Calculated properties

Crystal  Case  Method  Nearest Ir neighbor distance of the Mo solute [Å]  Nearest Al neighbor distance of the Mo solute [Å]  Hirshfeld magnetic moment of the Mo solute [Bohr magnetons]  V_Voronoi of the Mo solute [Å³]
Al-substituting Mo at the [001] symmetric tilt Σ5 (310) grain boundary in CsCl-type IrAl  lowest-energy site, one solute atom per 0.85 nm²  r2SCAN  2.69  2.78  0.00  16.1